DFT results

Formula & Symmetry & Method & Volume-normalised absorption cross-section of a small spherical particle in water over 400–700 nm [μm²/μm³] & Volume-normalised absorption cross-section of a small spherical particle in water over 700–1350 nm [μm²/μm³] \\
\hline
ScTa3C4 & Cmmm & DFT (r2SCAN) & 16 & 11 \\